First-principles data

We ran r2SCAN+rVV10 on La2SnAs (Cmcm) and found that its bulk modulus is 65 GPa.